Computed values

According to BEEF-vdW, cubic Laves phase LaAl2 [Fd-3m] has a density of states within about 0.4 eV of the Fermi energy of 0.636 states/eV per atom. According to r2SCAN, ordered Sc3Hf0.5Ti1.5N4 [Cm, No. 8] has a density of states within about 0.4 eV of the Fermi energy of 0.365 states/eV per atom and an alloy formation enthalpy from the R-3m parent compounds Sc3Hf2N4 and Sc3Ti2N4 of 4.074 meV/atom. At the SCAN level, Al [I4/mmm, No. 139] shows a density of states within about 0.4 eV of the Fermi energy of 0.387 states/eV per atom. At the HSE06 level, a neutral La vacancy in LaAgGa6 [P4/mmm] (32-atom cell) shows a density of states within about 0.4 eV of the Fermi energy of 0.255 states/eV per atom.